Computed values

Q: What does DFT (PBE) give for ordered Cd0.5Zn0.5SnO3 (R3) (-0.75% biaxial strain parallel to (10-10))?
A: The electron effective mass m* is 0.17 m_0.

Q: What does WC give for Ni2Pd2PtSi3 (Pm) (remark: doubtful: it includes the strain energy of another functional's geometry)?
A: The E_form is -0.43 eV atom⁻¹.

Task: estimate the PBE0 result for marcasite iron disulphide (ε_[001] = +1.6%, uniaxial).
Answer: computed minimum direct band gap 3.356 eV

Task: estimate the hybrid DFT (HSE06) result for a freestanding sheet of BiBr6V.
Answer: net spin moment 0.25 Bohr magnetons per atom

Q: What does MACE-MPA-0+D3(BJ) (machine-learned potential) give for AlB7N8 (Imm2) (at 6 GPa)?
A: The mean atomic volume is 8.6 Å³/atom.

Task: estimate the DFT (PBE) result for 4H-carborundum (-1% biaxial strain parallel to (0001)).
Answer: computed bandgap energy 2.15 eV
In the lab, unstrained SiC (4H, P63mc) shows a band gap of 3.2 eV (298 K).

Q: What does SCAN give for Mn3NiN (manganese nickel nitride) (Pm-3m)?
A: The electronic density of states near the Fermi level (within about 0.2 eV) is 0.577 states/eV per atom, the DOS spin polarization near E_F is -41.18 % and the max. atomic spin moment m_s is 3.418 Bohr magnetons.

Task: estimate the DFT (PBE) result for AsGa3Sb2 (Imm2) (sheared by +3.6% between the [010] and [001] axes) (remark: doubtful: the gap is so narrow that the bands may be crossed or inverted).
Answer: computed bandgap energy 0.05 eV

Task: estimate the DFT (PBEsol) result for CuNiZr (P-62m).
Answer: mean atomic volume 14.4 Å³/atom

Q: What does RPBE+D3 give for AuInSb2 (P3m1)?
A: The electronic density of states near the Fermi level (within about 0.2 eV) is 0.539 states/eV per atom and the Fermi velocity averaged over the Fermi surface is 6.381 10⁵ m/s.

Task: estimate the DFT (PBEsol) result for Al2As4Ga3InP2 (P1) (P1 ordering, 36% unlike pairs).
Answer: E_form -0.35 eV atom⁻¹

Q: What does AM05 give for cubic barium zirconium oxide (Pm-3m) (-3% biaxial strain parallel to (001))?
A: The E(ε) − E(0) is 32.57 meV atom⁻¹ and the half-trace of the in-plane stress tensor (compression negative) is -12.87 GPa.

Task: estimate the DFT (r2SCAN) result for CrIn2NiO6 (P2_1/c).
Answer: max. atomic spin moment m_s 2.310 Bohr magnetons

Task: estimate the DFT (PBEsol) result for Ta2MoOs (Fm-3m) (-1.5% biaxial strain in the (001) plane).
Answer: mean atomic volume 15.6 Å³/atom

Q: What does DFT (PBE) give for YCr2Ni3 (P6/mmm)?
A: The net spin moment is 0.00 Bohr magnetons per atom.

Q: What does MS2 give for Mn3O8Ru (Pm) (ε_[100] = -0.8%, uniaxial) (remark: not the ground state)?
A: The net spin moment is 0.75 Bohr magnetons per atom.